According to HISS + one-dimensional multiphonon theory with HSE06 coupling, Mn on Si's site in 4H-SiC in P63mc (on the hexagonal site of Si, net spin 2 μB at charge +1 and 3 μB at charge 0) (remark: other routes probably dominate; such values missed their lab check badly, and real capture can be far faster) has a direct multiphonon hole capture cross-section at 300 K, charge state 0 of 8.1e-21 cm².
According to r2SCAN + one-dimensional multiphonon theory with HSE06 coupling, a lead-for-silicon substitution in beta-silicon nitride (μ$_{tot}$(q = 0) = 0 μB, μ$_{tot}$(q = -1) = 1 μB) (remark: one charge is never the lowest (negative U); other routes probably dominate; such values missed their lab check badly, and real capture can be far faster) has a direct multiphonon hole capture cross-section at 300 K, charge state -1 of 6.8e-24 cm².
According to r2SCAN + one-dimensional multiphonon theory with HSE06 coupling, N on O's site in InGaZnO4 in P2/m (with its cations ordered, on the O site with 3 In + 1 Zn neighbours at a mean 2.12 Å, net spin 1 μB at charge +4 and 2 μB at charge +3, in a metastable form at charge +3) (remark: it has rearranged away from the named sites; one charge is never the lowest (negative U); an unsure charge correction; from an extrapolated curve; near or past the s-wave limit, so it only shows fast capture; such values missed their lab check badly, and real capture can be far faster) has an electron capture cross section by direct multiphonon emission at 300 K for the defect in charge state +4 of 1e-11 cm².
At the HSE06 + one-dimensional multiphonon theory level, a technetium-for-hafnium substitution in m-hafnium oxide (μ$_{tot}$(q = +3) = 0 μB, μ$_{tot}$(q = +2) = 1 μB) (remark: the host also self-traps holes; the repulsion is overstated; depends on where the coupling is taken; such values missed their lab check badly, and real capture can be far faster) shows a direct multiphonon hole capture cross-section at 300 K, charge state +2 of 1e-23 cm², a direct multiphonon hole capture cross-section at 450 K, charge state +2 of 6.8e-23 cm², a nonradiative hole capture coefficient at 300 K, direct multiphonon emission, for a centre initially in charge state +2 of 6.7e-17 cm³/s and a local Arrhenius activation energy of the cross-section for capturing a hole at charge +2, near 300 K of 0.13 eV.
According to DD-r2SCAN + one-dimensional multiphonon theory with HSE06 coupling, N on Si's site in zinc-blende SiGe in F-43m (an ordered alloy, net spin 1 μB at charge 0 and 0 μB at charge -1, in a metastable form at charge -1) (remark: the same atoms are lower as another defect; other routes probably dominate; such values missed their lab check badly, and real capture can be far faster) has an electron capture cross section by direct multiphonon emission at 300 K for the defect in charge state 0 of 1.6e-18 cm².
At the HSE06 + one-dimensional multiphonon theory level, interstitial copper in alpha-quartz silica (μ$_{tot}$(q = +1) = 0 μB, μ$_{tot}$(q = 0) = 1 μB) (remark: one charge is never the lowest (negative U); one vibration describes it poorly; from an extrapolated curve; near or past the s-wave limit, so it only shows fast capture; such values missed their lab check badly, and real capture can be far faster) shows an electron capture cross section by direct multiphonon emission at 300 K for the defect in charge state +1 of 4.9e-12 cm², an electron capture cross section by direct multiphonon emission at 150 K for the defect in charge state +1 of 6.5e-12 cm², an electron capture cross section by direct multiphonon emission at 450 K for the defect in charge state +1 of 4e-12 cm², a C$_n$ (300 K, direct multiphonon capture, defect charge q = +1 before capture) of 8.2e-05 cm³/s and an activation energy of the electron capture cross-section near 300 K, charge state +1 of -0.01 eV.
At the r2SCAN + one-dimensional multiphonon theory with HSE06 coupling level, a vacant gallium site paired with a scandium-for-gallium substitution in wurtzite gallium nitride in P6$_3$mc, #186 (μ$_{tot}$(q = +1) = 2 μB, μ$_{tot}$(q = 0) = 3 μB) (remark: may be a broken-symmetry spin state; the spin is unsure; the pair isn't bound at some charges; one charge would lose its carrier to a band; other routes probably dominate; such values missed their lab check badly, and real capture can be far faster) shows a direct multiphonon hole capture cross-section at 300 K, charge state 0 of 1.1e-19 cm².
According to HSE06 + one-dimensional multiphonon theory, interstitial hydrogen paired with interstitial iron in c-silicon (μ$_{tot}$(q = +1) = 2 μB, μ$_{tot}$(q = 0) = 3 μB, q = 0 in a metastable atomic configuration) (remark: one vibration describes it poorly; from an extrapolated curve; near or past the s-wave limit, so it only shows fast capture; such values missed their lab check badly, and real capture can be far faster) has an electron capture cross section by direct multiphonon emission at 300 K for the defect in charge state +1 of 3.3e-13 cm², an electron capture cross section by direct multiphonon emission at 150 K for the defect in charge state +1 of 7.3e-13 cm², an electron capture cross section by direct multiphonon emission at 450 K for the defect in charge state +1 of 2e-13 cm², a C$_n$ (300 K, direct multiphonon capture, defect charge q = +1 before capture) of 6.9e-06 cm³/s and an activation energy of the electron capture cross-section near 300 K, charge state +1 of -0.03 eV.
At the r2SCAN + one-dimensional multiphonon theory with HSE06 coupling level, a gallium-for-phosphorus substitution in zincblende indium phosphide (μ$_{tot}$(q = +1) = 3 μB, μ$_{tot}$(q = 0) = 2 μB) (remark: the same atoms are lower as another defect; the spin is unsure; from an extrapolated curve; other routes probably dominate; such values missed their lab check badly, and real capture can be far faster) shows an electron capture cross section by direct multiphonon emission at 300 K for the defect in charge state +1 of 3.2e-20 cm².
At the DD-r2SCAN + one-dimensional multiphonon theory with HSE06 coupling level, a vanadium-for-indium substitution in bixbyite indium oxide in Ia-3, #206 (6-fold O-coordinated In site, mean distance 2.19 Å, total magnetic moment 0 μB for q = +2 and 1 μB for q = +1) (remark: the host also self-traps holes; the repulsion is overstated; such values missed their lab check badly, and real capture can be far faster) shows a direct multiphonon hole capture cross-section at 300 K, charge state +1 of 2.2e-23 cm².
At the DD-r2SCAN + one-dimensional multiphonon theory with HSE06 coupling level, an arsenic-for-oxygen substitution in β-gallium oxide in C2/m, #12 (4-fold Ga-coordinated O site, mean distance 2.01 Å, total magnetic moment 1 μB for q = +4 and 0 μB for q = +3) (remark: it has rearranged away from the named sites; one charge is never the lowest (negative U); an unsure charge correction; one vibration describes it poorly; other routes probably dominate; such values missed their lab check badly, and real capture can be far faster) shows an electron capture cross section by direct multiphonon emission at 300 K for the defect in charge state +4 of 1.2e-21 cm².
At the HISS + one-dimensional multiphonon theory with HSE06 coupling level, a manganese-for-zinc substitution in wurtzite zinc oxide in P6$_3$mc, #186 (μ$_{tot}$(q = +1) = 4 μB, μ$_{tot}$(q = 0) = 5 μB) (remark: other routes probably dominate; such values missed their lab check badly, and real capture can be far faster) shows an electron capture cross section by direct multiphonon emission at 300 K for the defect in charge state +1 of 7.6e-18 cm².